[r2SCAN+rVV10] cubic Sc2AgHg intermetallic in Fm-3m: density = 8.12 g/cm³, energy above competing phases = 4 meV/atom, cohesive energy = 3.49 eV/atom, states at Fermi level = 0.71 per eV per atom
[r2SCAN+rVV10] monoclinic AgCdGaTe3 (silver cadmium gallium telluride) in Cm, (112) face: surface energy = 0.4 J/m²
[r2SCAN0] orthorhombic Tl3F5 (thallium fluoride) in Pnma: calculated least direct gap = 4.93 eV, density = 7.84 g/cm³, energy above competing phases = 6 meV/atom
[r2SCAN+U] Ni2Ge3O8 in R-3m: magnetic moment = 0.0 μB per atom
[r²SCAN] rhombohedral B2 Ba2 Mg1 O6 in R-3m: static dielectric constant = 11
[r²SCAN] hexagonal ZrMn6Si6 (zirconium manganese silicide) in P6/mmm: density = 5.80 g/cm³, energy above competing phases = 3 meV/atom, cohesive energy = 4.52 eV/atom, states at Fermi level = 0.23 per eV per atom
[AMSET without the carriers' screening of phonons (r2SCAN's bands fitted to HSE06's, with spin-orbit coupling)] hexagonal indium monoselenide in P6_3mc, temperature: 600, bands: hse06, carriers: electrons, doping: 19: mobility of electrons at 600 K by AMSET = 219 cm²/(V s), mobility of electrons at 600 K by AMSET along the second-best axis = 197 cm²/(V s), share of polar phonons in the pure crystal's scattering of electrons at 600 K = 95 %, rate at which polar phonons scatter electrons in the pure crystal at 600 K = 53.0 per ps, mobility with 10¹⁹ electrons per cm³ at 600 K by AMSET = 149 cm²/(V s), conductivity with 10¹⁹ electrons per cm³ at 600 K by AMSET = 238 S/cm
[HSE] trigonal As1 Li1 O6 Te1 in P-31c: calculated least direct gap = 4.91 eV
[r²SCAN] tetragonal tribarium silicate in I4/mcm: lattice thermal conductivity in its best direction at 300 K by the Boltzmann equation in r2SCAN = 1.41 W/(m K)
[Boltzmann equation in r2SCAN, with Te's mass set to 32.1] tetragonal Ga2 Si1 Te1 in I-42d, temperature: 300, mass of: Te, mass: 32.1: share of the lattice thermal conductivity that is tunnelling between modes at 300 K by the Boltzmann equation in r2SCAN, with one element's mass changed = 1.00 %, share of the heat-carrying phonons' scattering that is by four-phonon collisions at 300 K by the Boltzmann equation in r2SCAN, with one element's mass changed = 12.0 %, free path beyond which half of the heat is carried at 300 K by the Boltzmann equation in r2SCAN, with one element's mass changed = 281.7 nm, lattice thermal conductivity along a at 300 K by the Boltzmann equation in r2SCAN, with one element's mass changed = 16.84 W/(m K), lattice thermal conductivity along b at 300 K by the Boltzmann equation in r2SCAN, with one element's mass changed = 16.84 W/(m K), lattice thermal conductivity along c at 300 K by the Boltzmann equation in r2SCAN, with one element's mass changed = 16.64 W/(m K)
[r²SCAN] hexagonal manganese antimonide: shear modulus = 35 GPa, Young's modulus = 86 GPa
[r2SCAN+U] monoclinic Ba3 Fe2 Ge4 O14 in C2: largest atomic moment = 3.94 μB, magnetisation = 0.00 T, lead of parallel spins over the best other order = -85 meV per magnetic atom